| formula | space group | functional | result |
|---|---|---|---|
| Ta9As | P4/nmm, no. 129 | r2SCAN+rVV10 | second-highest principal plasma energy divided by the highest 1; fraction of incident solar radiation absorbed by a flat surface 36 %; light transmittance τ_v of a layer of thickness 10 nm under daylight illumination 33 %; localized surface plasmon resonance quality factor −ε_1/ε_2 at 633 nm 0.07; reflectance at 633 nm 46 %; difference in %R between polarizations (λ = 633 nm) 2 points |
| Na5Ca3Pd | P-62m, no. 189 | DFT-r2SCAN | second-highest principal plasma energy divided by the highest 0.97; fraction of incident solar radiation absorbed by a flat surface 17 %; light transmittance τ_v of a layer of thickness 10 nm under daylight illumination 72 %; localized surface plasmon resonance quality factor −ε_1/ε_2 at 633 nm 3.58; reflectance at 633 nm 85 %; difference in %R between polarizations (λ = 633 nm) 3 points |
| IrTe2 (iridium ditelluride) | Pnnm, no. 58 | DFT-r2SCAN | second-highest principal plasma energy divided by the highest 0.94; fraction of incident solar radiation absorbed by a flat surface 54 %; localized surface plasmon resonance quality factor −ε_1/ε_2 at 1550 nm 0.34; reflectance at 1550 nm 65 %; difference in %R between polarizations (λ = 1550 nm) 20 points |
| DyThNi4 | Pmmm, no. 47 | DFT-r2SCAN | second-highest principal plasma energy divided by the highest 0.94; fraction of incident solar radiation absorbed by a flat surface 40 %; light transmittance τ_v of a layer of thickness 10 nm under daylight illumination 18 %; localized surface plasmon resonance quality factor −ε_1/ε_2 at 633 nm 0.02; reflectance at 633 nm 59 %; difference in %R between polarizations (λ = 633 nm) 1 points |
| Mn3FeGe2 | Ibam, no. 72 | DFT-r2SCAN | second-highest principal plasma energy divided by the highest 0.95; fraction of incident solar radiation absorbed by a flat surface 43 %; light transmittance τ_v of a layer of thickness 10 nm under daylight illumination 25 %; localized surface plasmon resonance quality factor −ε_1/ε_2 at 555 nm 0.15; reflectance at 555 nm 54 %; difference in %R between polarizations (λ = 555 nm) 6 points |
| Rb3CuAu3 | Cmcm | DFT-r2SCAN | second-highest principal plasma energy divided by the highest 0.62; fraction of incident solar radiation absorbed by a flat surface 54 %; localized surface plasmon resonance quality factor −ε_1/ε_2 at 1064 nm 0.83; reflectance at 1064 nm 55 %; difference in %R between polarizations (λ = 1064 nm) 54 points |
| SrGa5Si | P4/mmm, no. 123 | DFT-r2SCAN | second-highest principal plasma energy divided by the highest 1; fraction of incident solar radiation absorbed by a flat surface 29 %; light transmittance τ_v of a layer of thickness 10 nm under daylight illumination 20 %; localized surface plasmon resonance quality factor −ε_1/ε_2 at 300 nm 1.56; reflectance at 300 nm 80 %; difference in %R between polarizations (λ = 300 nm) 9 points |
| LuTiN2 | P4/nmm, no. 129 | r2SCAN+rVV10 | second-highest principal plasma energy divided by the highest 1; fraction of incident solar radiation absorbed by a flat surface 53 %; light transmittance τ_v of a layer of thickness 10 nm under daylight illumination 62 %; localized surface plasmon resonance quality factor −ε_1/ε_2 at 633 nm 0.00; reflectance at 633 nm 30 %; difference in %R between polarizations (λ = 633 nm) 19 points |